Crystal, Symmetry, System, Functional, Remark, E_vac − E_VBM [eV]
Cu₂ZnSiSSe₃, No. 8, "(010) surface plane, 11.5 Å thick film", r2SCAN, -, 5.5
KTaN₂, No. 122, "(110) surface plane, 4.1 Å thick film", r2SCAN, -, 3.7
PbMnBr₄, No. 10, "sheet, 1 layer thick", HLE16, -, 8.5
CsRb₄F₅, No. 12, "(100) surface plane, 5.8 Å thick film", PBEsol, -, 4.9
Cd₄HgSeTe₄, No. 8, "(010) surface plane, 9.1 Å thick film", HSE06, -, 5.7
Cs₂TlAs, No. 38, "(010) surface plane, 8.4 Å thick film", PBEsol, -, 2.5
Ge₄SSe₂Te, No. 6, "sheet, layer count 2", rVV10, doubtful, 4.7
BaSr₃Sb₂O, No. 107, "(100) surface plane, 5.0 Å thick film", r2SCAN, -, 2.4
CdHgOSe, No. 29, "(100) surface plane, 10.0 Å thick film", r2SCAN, -, 5.6
PbBi2Po4, R-3m, "sheet, 1 layer", rVV10, -, 5.1
In₂Ga₂N₃As, No. 160, "(112̄0) surface plane, 7.1 Å thick film", r2SCAN, -, 5.1
AcAt₃, -, "(0001) film, approximately 12 Å thick", PBEsol, -, 5.5
Ag₂PdSnF₈, No. 2, "(110) surface plane, 3.7 Å thick film", vdW-DF2, -, 7.0
TlIn4I5, Immm, "(100) surface, 7.2 Å film", HSE06, -, 5.1
BSe, Fmm2, "sheet, 4 layers", LDA, -, 5.4
GaAl₂As₃, No. 156, "(112̄0) surface plane, 6.0 Å thick film", HSE06@PBE, -, 5.7